First-principles data

MoW2O9 (Cmmm) by PET-OMat-S (machine-learned potential) (remark: doubtful: the cell and its end members may not have kept one structure) → mixing enthalpy with respect to P6/mmm WO3 and P6/mmm MoO3 2.951 meV per atom
Mo2WO9 (Cmmm) by GGA-PBE (remark: doubtful: the cell and its end members may not have kept one structure) → mixing enthalpy with respect to P6/mmm WO3 and P6/mmm MoO3 0.961 meV per atom